According to r²SCAN on HSE06 geometries, chlorine at the oxygen position neighboring zirconium at the aluminum position (Cl_O–Zr_Al) in sapphire (Al₂O₃) (charge 0, spin 1, about C1 symmetry, nucleus: Zr with 5 O at 2.11 to 2.31 Å and 1 Cl at 2.35 Å, part of the defect and with the most spin) (remark: hardly checked against measurements for such a metal; the ground state is unsure; much of the isotropic part may be the PAW potential's error; the isotropic part is numerically unsure by about 3 MHz; the orbital term is left out, and may be large; the isotropic part lacks core polarization; in a test radical the isotropic part was over 25% off the all-electron value) has a ⁹¹Zr isotropic hyperfine coupling constant of 107 MHz.